First-principles data

Crystal; Space group; Functional; Result
Sc3Ti2N3O4; I-4m2; r²SCAN; "calculated density 4.100 g/cc; mean nearest-neighbour distance 1.984 Å; a 3.799 Å; lattice constant c 18.90 Å; average nearest-neighbor distance at the 5-coordinate Ti site 1.923 Å"
B2Eu2W; P42/mnm; PBE+U; "a 6.099 Å; lattice constant c 11.23 Å"